With r2SCAN+rVV10, we obtain for Sc$_{2}$Ge$_{2}$Te$_{5}$ [P$\bar{3}$m1] (remark: doubtful) a conduction-band effective mass of 0.49 m0.
With LDA, we obtain for BaPbZr2O6 [Pmm2] a conduction-band effective mass of 0.66 m0.
Calculations on Li$_{3}$N [P6/mmm] (ε$_{biax}$ = +1% in the (0001) plane, all other strains zero) with PBEsol yield a conduction-band effective mass of 0.31 m0.
Calculations on Na$_{2}$H$_{3}$CO$_{4}$F [P2$_{1}$/m] (ε$_{biax}$ = +2% in the (010) plane, all other strains zero) with PBE+D3(BJ) yield a conduction-band effective mass of 0.59 m0.
With r²SCAN, we obtain for ordered CdS$_{0.8}$Se$_{0.2}$ [Cm] (+1% isotropic strain within the (010) plane) a conduction-band effective mass of 0.14 m0.
With PBEsol, we obtain for AgCu$_{7}$O$_{4}$ [P2/m] (remark: doubtful: the k-points may have missed a band edge, or a crossing of bands) a conduction-band effective mass of 1.10 m0.
Calculations on TaNbO$_{5}$ [C2/m] (ε = -3.6% along [010], all other strain components zero) with r²SCAN yield a conduction-band effective mass of 0.75 m0.
With PBEsol, we obtain for Zn₂CdWO₆ [Imm2, #44] a conduction-band effective mass of 0.43 m0.
Calculations on InScSe$_{3}$ [P6$_{3}$/mmc] with mBJ yield a conduction-band effective mass of 0.15 m0.
With LDA, we obtain for InGa$_{2}$PAs$_{2}$ [Imm2] (-2% isotropic strain within the (001) plane) a conduction-band effective mass of 0.04 m0.
Calculations on Zr$_{2}$PtNiSn$_{2}$ [R3m] (uniaxial strain ∥ [1$\bar{1}$00]: +1.5%) with PBE (remark: doubtful) yield a conduction-band effective mass of 0.89 m0.
With r²SCAN, we obtain for H$_{4}$MnO$_{2}$Br$_{2}$ [C2/m] (uniaxial strain ∥ [010]: +3%) (remark: not the ground state; doubtful) a conduction-band effective mass of 1.93 m0.
With r²SCAN, we obtain for WMoO6 [Cmcm] (Cmcm order with 100% unlike pairs) (remark: doubtful) a conduction-band effective mass of 0.27 m0.
With PBE, we obtain for ScCu$_{2}$InO$_{4}$ [P$\bar{3}$m1] (-2% isotropic strain within the (0001) plane) a conduction-band effective mass of 0.48 m0.
Calculations on an atomically thin sheet of ordered SnSe$_{0.5}$Te$_{0.5}$ (in-plane strain: +3%, biaxial) with PBEsol (remark: doubtful: the k-points may have missed a band edge, or a crossing of bands) yield a conduction-band effective mass of 0.10 m0.
Calculations on ZrSnGe$_{4}$Si$_{2}$O$_{16}$ [Cm] (uniaxial strain ∥ [001]: -1.6%) with PBEsol yield a conduction-band effective mass of 0.32 m0.